DFT results

HSE gives a Ge vacancy near the interface of SiO2 on Si0.5Ge0.5(001) strained to Si (4.9 Å into the Si0.5Ge0.5 from interface 2, at a site bonded to 2 Ge + 2 Si) (remark: one site in one model; one charge is only metastable; not converged with the cell's size; this method missed its lab check) an E(+1/0) − EV, with EV of Si0.5Ge0.5 of -0.24 eV, an E_CBM(Si0.5Ge0.5) − ε(+1/0) of 0.98 eV, an ε(+1/0) − E_VBM, a-SiO2 of 4.45 eV and an EC − Et (+1/0, a-SiO2) of 3.02 eV.